Crystal & Case & Theory & Remark & ⁶⁹Ga A-tensor eigenvalue of least magnitude [MHz] & ⁶⁹Ga principal hyperfine coupling constant (second largest in magnitude) [MHz] & ⁶⁹Ga principal hyperfine coupling constant (largest in magnitude) [MHz] \\
\hline
beta-Ga2O3 & Sn-vacancy pair (SnGa–VGa), charge -1, spin 1/2, on the Ga site with 4 O at a mean 1.84 Å and the Ga site with 4 O at a mean 1.84 Å, about Cs symmetry, nucleus: Ga with 4 O at 1.83 to 1.86 Å, 4.28 Å from the atom with the most spin & HSE06 & this charge is never the stable one; the isotropic part lacks core polarization & -3.85 & -4.67 & -4.79 \\